formula; symmetry; system; theory; remark; result
HfO2; Pca21; interstitial Li; hybrid DFT (HSE06); further charges may be stable; "E_ZPL (hole capture, initial charge 0) 5.33 eV; dFC (hole capture, initial charge state 0) 1.33 eV; average vibrational quantum for hole capture by a center of charge 0 57 meV; lower bound to the Huang-Rhys S factor for hole capture at a centre in charge state 0 23.2; classical NMP hole-capture barrier (initial charge state 0) 3.02 eV; peak emission energy Eem for hole capture at charge 0 (if radiative) 4.01 eV"
alpha-tellurium dioxide; P41212, no. 92; -; DFT (r2SCAN); -; distance between the nearest tellurium and oxygen atoms 1.88 Å
ZrAuGa; P63/mmc, no. 194; neutral vacancy on the gallium sublattice (V_Ga), Ga-rich regime; DFT (r2SCAN); -; "energy of formation with atoms fixed at their unrelaxed positions 2.31 eV; total magnetic moment change ΔM 0.5 μ_B"
Ba(OH)I; Pnma; F on O's site; r²SCAN+rVV10 with HSE06 band edges; -; "(-/+) transition level above the valence band 3.02 eV; (-/+) transition level below the conduction band 2.25 eV"